DFT results

Formula & Space group & Case & Theory & Remark & Result \\
\hline
hcp Sn & P63/mmc & (0001) surface, 10.7 Å film & MS0 & - & density of states within about 0.2 eV of the Fermi energy 0.597 states/eV per atom \\
Au3SrSi2(1 0 0) surface & C2/m, No. 12 & 21.9 Å thick film & HISS & - & density of states within about 0.2 eV of the Fermi energy 0.246 states/eV per atom \\
NbTaVC3(1 1 0) surface & I4mm, No. 107 & 6.5 Å thick film & r2SCAN & - & density of states within about 0.2 eV of the Fermi energy 0.488 states/eV per atom \\
TaWMo2 & - & (010) film, about 9 Å thick (on the ordered crystal's own axes), with Ti for the outermost Mo & rMS-RPBEl & - & density of states within about 0.2 eV of the Fermi energy 1.095 states/eV per atom \\
CaSbF6 & R-3, No. 148 & - & HSE06 & doubtful: the cells may differ in a second way, such as a distortion that only some of them made, so their differences needn't come from the stated change & density of states within about 0.2 eV of the Fermi energy 0.560 states/eV per atom \\
MoTi4(1 0 0) surface & I4/m, No. 87 & 10.7 Å thick film & PBEsol & - & density of states within about 0.2 eV of the Fermi energy 1.550 states/eV per atom \\
MoVC(11-20) surface & P3m1, No. 156 & 7.4 Å thick film & PBEsol & - & density of states within about 0.2 eV of the Fermi energy 0.926 states/eV per atom \\
Rh6Mg5Te(0 1 0) surface & Cmmm, No. 65 & 13.1 Å thick film & PBEsol & - & density of states within about 0.2 eV of the Fermi energy 0.423 states/eV per atom \\
NiPt4Co(1 1 0) surface & P4/mmm, No. 123 & 5.7 Å thick film & AM05 & - & density of states within about 0.2 eV of the Fermi energy 1.623 states/eV per atom; spin polarization around the Fermi energy -29.29 %; largest on-site spin moment 2.034 Bohr magnetons \\
DyS & - & (110) surface slab, t ≈ 8 Å, outermost Dy atoms replaced with Y & PBEsol & doubtful & density of states within about 0.2 eV of the Fermi energy 1.990 states/eV per atom \\
In4PdIrBa2 & Amm2, No. 38 & - & r2SCAN & - & density of states within about 0.2 eV of the Fermi energy 0.438 states/eV per atom \\
Cu8Pd & - & (100) surface slab, ~12 Å thick ({110} of the parent cubic lattice), outermost Cu replaced by Zn & HSE06 & - & density of states within about 0.2 eV of the Fermi energy 0.279 states/eV per atom \\